{"compound": "c-elemental silicon", "system": "C_Si-Na_i, net spin 0 μB at charge +1 and 1 μB at charge 0", "method": "HSE06", "remark": "one charge is never the lowest (negative U); the pair isn't bound at some charges; one vibration describes it poorly; such barriers missed their lab check, and real ones can be far lower", "hole capture barrier Eb (classical, CCD, initial charge state q = 0) [eV]": 0.00}
{"compound": "4H-SiC", "space_group": "P63mc", "system": "Cl on C's site next to Mg on Si's site, 4H polytype, charge 0, spin 1/2, on the hexagonal site of C and the quasi-cubic site of Si, about C1 symmetry, nucleus: Mg with 3 C at 2.02 to 2.03 Å and 1 Cl at 2.32 Å, part of the defect, 3.87 Å from the atom with the most spin", "method": "PBEsol on HSE06 geometries", "remark": "the isotropic part lacks core polarization", "²⁵Mg isotropic hyperfine coupling constant [MHz]": -0.01, "axial component b of the ²⁵Mg hyperfine tensor (A∥ = A_iso + 2b) [MHz]": -0.07}
{"compound": "the reaction CH4* → CH3* + H* on Al/Co-terminated CoAl(110) precovered with 4.4 AlCl per nm²", "system": "0.91 nm² cell", "method": "harmonic transition-state theory on optB88-vdW//rev-vdW-DF2", "remark": "the same calculation in rev-vdW-DF2 missed its lab check on clean surfaces' barriers", "log10 of the reverse rate constant in s⁻¹ at 300 °C, per site at unit coverages": 5.5, "log₁₀ of the reaction probability per gas-surface collision at 300 °C, without blocking by the layer": -5.2}
{"compound": "the reaction SiF2I2* → SiF2I* + I* on Si-terminated hexagonal MoSi2(10-11)", "method": "r2SCAN+rVV10//rev-vdW-DF2", "remark": "not checked against measurements; the surface itself rearranges", "ΔE_rxn (species adsorbed separately) [eV]": -1.56}
{"compound": "gaseous Me2SO", "system": "name: dimethyl sulfoxide", "method": "binary-encounter-Bethe (BEB) theory on G0W0 levels//ωB97X-D3(BJ)", "remark": "this method missed its lab check", "peak total electron-impact ionisation cross-section [Å²]": 11.3}
{"compound": "subsurface C_i at the Si-terminated C49-TiSi2(021) surface", "system": "axes a < c < b, 1.2 C atoms/nm², most stable site 2.37 to 4.73 Å deep", "method": "rev-vdW-DF2", "remark": "the real surface would probably be partly covered by its own adatoms", "C vibrational frequency (lowest of three modes, frozen lattice) [cm^-1]": 631, "intermediate frequency among the three frozen-host vibrational modes of the carbon atom [cm^-1]": 671, "ν_max(C) (highest of 3 modes, fixed host) [cm^-1]": 738}
{"compound": "α-quartz SiO2", "space_group": "P3221", "system": "Mg on Si's site next to interstitial Li, in its lowest form at each charge", "method": "HSE06", "remark": "not checked against measurements", "formation enthalpy change ΔHf of the defect (q = -1, EF = E_VBM) at -1.5% hydrostatic volumetric strain [meV]": 76, "formation enthalpy change ΔHf of the defect (q = -1, EF = E_VBM) at +1.5% hydrostatic volumetric strain [meV]": -75, "strain-induced shift in formation energy under -2% in-plane biaxial strain on (001), q = -1, EF = E_VBM [meV]": 244, "strain-induced shift in formation energy under +2% in-plane biaxial strain on (001), q = -1, EF = E_VBM [meV]": -259, "strain-induced shift in formation energy for the lowest-energy defect orientation, uniaxial stress along [100], -1% strain, q = -1, EF = E_VBM [meV]": 8, "strain-induced shift in formation energy for the lowest-energy defect orientation, uniaxial stress along [100], +1% strain, q = -1, EF = E_VBM [meV]": -98}
{"compound": "cation-codoped polar orthorhombic Hf0.5Zr0.5O2 containing La (6.25% of cation sites) and Ta (6.25% of cation sites)", "system": "clamped to the polar phase's (001) plane at +2% biaxial strain, in its own lowest orientation, one quasi-random Hf14Zr14La2Ta2O64 cell", "method": "r2SCAN+rVV10", "remark": "not checked against measurements", "energy relative to the polar orthorhombic Pca2_1 film [meV per formula unit]": -10.6}
{"compound": "second transition state in the aqueous cleavage of the Si-N bond of Si(OH)3-NHSiH3 (a silicon nitride cluster model) by F⁻", "system": "4 further explicit waters, etchant at 1 mol/L, associative path; at this point: H transfer", "method": "ωB97M-V/SMD//B3LYP-D4", "WBI of the Si–N bond to the leaving group": 0.50, "partial charge on the central Si from IAO population analysis [e]": 1.87, "charge of the departing N atom in the intrinsic atomic orbital basis [e]": -1.05}
{"compound": "RuSi (ruthenium monosilicide)", "space_group": "Pm-3m", "system": "free-standing [111] nanowire (d = 0.87 nm), 24 atoms per repeat, as Ru12Si12", "method": "RPBE on rescaled r2SCAN geometries", "remark": "this method missed its lab check on elements' work functions", "electron work function [eV]": 4.47}
{"compound": "a 5-layer stack of InSe in AbbA BccB AbbA BccB CaaC stacking", "system": "sites lettered from the bottom, anions in capitals", "method": "rev-vdW-DF2", "remark": "not checked against measurements", "lattice constant a (taken from the isolated layer and kept fixed) [angstrom]": 4.035, "electrostatic potential difference (vacuum above minus vacuum below) [mV]": -12.7, "P_2D (out of plane, positive upward) [pC/m]": -0.112}
{"compound": "N2H4 adsorbed on the Ru(0001) surface precovered with 9.8 × 10^14 CO/cm²", "system": "1.02 nm² cell", "method": "rev-vdW-DF2", "shortest N–Ru bond length between adsorbate and surface [angstrom]": 2.21, "intra-adsorbate N–H bond length [angstrom]": 1.03, "d(N–N) in the adsorbate [angstrom]": 1.47}
{"compound": "low-density a-InGaZnO4 (ρ = 4.75 g/cm³)", "system": "Zn atom (neighbours O at 1.85, 1.88 and 1.89 Å; nearest metal Zn at 2.73 Å; 2.55 Å from the defect) at an O vacancy with two H 3.0 Å away (charge +1; as H2; the missing O was bonded to 1 Ga and 2 Zn; the metals nearest to the vacant site are Ga at 1.8 Å, Zn at 2.6 Å, Zn at 2.8 Å, In at 3.1 Å and Ga at 3.7 Å)", "method": "r2SCAN", "remark": "a learned potential made the glass; the structure isn't a minimum in HSE06; this form is never the stable one in HSE06", "atomic s spin population ρs in the PAW sphere [electrons]": 0.000, "p-electron spin moment of the atom within its PAW sphere [electrons]": 0.003, "d-projected spin population within the atomic PAW sphere [electrons]": 0.007}
{"compound": "SiH2I adsorbed on the Ni/Si-terminated (111) surface of NiSi precovered with 1.3 iPr-amd per nm²", "system": "1.54 nm² cell, iPr-amd: N,N'-diisopropylacetamidinate", "method": "rev-vdW-DF2", "remark": "this method missed its lab check on clean surfaces; the clean surface's cell may differ in width", "coverage-induced change in adsorption energy from the clean surface (positive if weaker) [eV]": 0.21}
{"compound": "an extra Cl atom in amorphous TiN", "system": "mean over cells, most stable site half filled in equilibrium with ideal Cl2 gas", "method": "PBEsol on rescaled r2SCAN geometries", "remark": "not checked against measurements; the glass itself settled at a site, which makes this unsure; a most stable site has a host atom moved to another place, and a lower one may have been missed; a site's energy may be too low, if the glass itself settled; a learned potential made the glass", "decimal logarithm of the gas-phase pressure in bar at 25 °C": -54.3, "decimal logarithm of the gas-phase pressure in bar at 100 °C": -41.5, "decimal logarithm of the gas-phase pressure in bar at 400 °C": -18.9}
{"compound": "c-indium sesquioxide", "system": "Mg_In-v_O, on the In site with 6 O neighbours at a mean 2.19 Å, net spin 1 μB at charge +2 and 0 μB at charge +1, in a metastable form at charge +1", "method": "HISS", "remark": "such barriers missed their lab check, and real ones can be far lower", "classical electron trapping barrier from configuration-coordinate potential energy curves, defect charge +2 before capture [eV]": 0.29}